compound	system	functional	remark	harmonic frequency [cm^-1]	harmonic freq. (deuterated, H → D) [cm^-1]
OH-terminated α-cristobalite SiO2(101) with 4.9 single Si-OH groups per nm²	band of the O-H stretch of hydrogen-bonded OH bonded to Si (one mode per cell) at the reacting site before the step O-MoOCl3* + NH3 → O-MoOCl2(NH2)* + HCl (earlier: MoOCl4 binds at O-H and loses Cl as HCl), 1.6 nm² surface cell	r2SCAN+rVV10	such values missed their lab check in r2SCAN+rVV10	3672	2674